Simulation summary

[DSH] monoclinic InVO4 (C2/m), Tl substituting for In (site 1 of 2), 1 in 4: computed largest E_g near the Fermi energy = 5.558 eV, computed HOMO-LUMO energy gap ΔE_HL = 5.558 eV
[DD-r²SCANH] zinc monoselenide (R3m), neutral selenium vacancy (V_Se) (site 2 of 4), 32-atom cell: computed largest E_g near the Fermi energy = 2.488 eV, computed HOMO-LUMO energy gap ΔE_HL = 2.488 eV; vs experiment: undoped ZnSe (zincblende, F-43m): band gap = 2.7 eV (298 K)